Task: estimate the r2SCAN meta-GGA result for Sc4NbCo5 in #123.
Answer: DOS at EF 0.46 per eV per atom

Q: What does r2SCAN meta-GGA give for Li3Mn2TiSe6 in C2/m?
A: The DOS at EF is 0.33 per eV per atom.

Task: estimate the r2SCAN meta-GGA result for BaPd2GeAs in #139.
Answer: DOS at EF 0.38 per eV per atom

Q: What does r2SCAN meta-GGA give for LaAuGa in Pnma?
A: The DOS at EF is 0.84 per eV per atom.

Task: estimate the r2SCAN meta-GGA result for ZrCoZnIn in #216.
Answer: DOS at EF 0.26 per eV per atom

Q: What does r2SCAN meta-GGA give for LiMg2Pt5 in I4/mmm?
A: The DOS at EF is 0.56 per eV per atom.

Q: What does r2SCAN meta-GGA give for CrFe3Rh12 in #123?
A: The DOS at EF is 0.82 per eV per atom.

Q: What does r2SCAN meta-GGA give for Y3CS2 in #12?
A: The DOS at EF is 0.26 per eV per atom.

Task: estimate the r2SCAN meta-GGA result for Ag8MnSe6 in Pmn21.
Answer: DOS at EF 0.14 per eV per atom

Q: What does r2SCAN meta-GGA give for Y2MgRh4Ga3 in #115?
A: The DOS at EF is 0.45 per eV per atom.

Task: estimate the r2SCAN meta-GGA result for Ti4Ta2NbMo2 in P-1.
Answer: DOS at EF 1.15 per eV per atom

Q: What does r2SCAN meta-GGA give for Ca2AgAu2 in #127?
A: The DOS at EF is 0.32 per eV per atom.